Crystal	System	Functional	Remark	log10 of the uptake rate ratio of W(110) to HfO2 at 150 °C	log10 of the uptake rate ratio of W(110) to HfO2 at 250 °C	log10 of the uptake rate ratio of W(110) to HfO2 at 350 °C
bare W(110) versus amorphous HfO2 with 6.7 OH per nm²	initial uptake of tetrakis(dimethylamido)hafnium after the inhibitor 1,3-dimethylimidazol-2-ylidene (100 Pa; a layer with a one-molecule gap in each cell wherever it stays), precursor at 10 Pa	transition-state theory on optB88-vdW//r2SCAN+rVV10 (no better than guessing on published processes)	r2SCAN+rVV10 missed its lab check on sticking probabilities; first steps on ideal surfaces, not a film's selectivity; one patch of a glass that a learned potential made; this approach missed its lab check on selectivity; uptake on W(110) is rough	-5.0	-6.1	-6.8